Ra$_{2}$TeF$_{2}$ (I4/mmm) by DFT-r2SCAN -> m$_{e}$* 0.65 m0
NaLi$_{2}$MoO$_{3}$F$_{3}$ (R3) by DFT-r2SCAN (remark: doubtful) -> m$_{e}$* 5.64 m0
ScInS$_{3}$ (P2$_{1}$/m) by r2SCAN+D3(BJ) -> m$_{e}$* 0.93 m0
Na2CdSiSe3S (Cm) by DFT-PBEsol -> m$_{e}$* 0.21 m0
Sn$_{2}$NiF$_{6}$ (P-3), two-dimensional crystal, thickness of 2 layers by r2SCAN+rVV10 -> m$_{e}$* 2.26 m0
InGa$_{2}$Te$_{3}$ (Cm) by PBEsol+D3 -> m$_{e}$* 0.15 m0
Sr2SbAsO6 (C2/m) by mTASK -> m$_{e}$* 0.29 m0
CdAt$_{2}$ (R-3m), two-dimensional crystal, thickness of 4 layers by rVV10 -> m$_{e}$* 0.12 m0